DFT results

Task: estimate the PET-OMat-S (machine-learned potential) result for BiInPb2S5 (Cmc21) (remark: doubtful: it relaxed to a cell whose proportions differ from the given one's by over 8%).
Answer: formation energy -0.49 eV/atom

Task: estimate the HISS result for CH3N3O2Se (P-1) ((010) in-plane biaxial strain of -0.8%).
Answer: calculated smallest direct gap 5.892 eV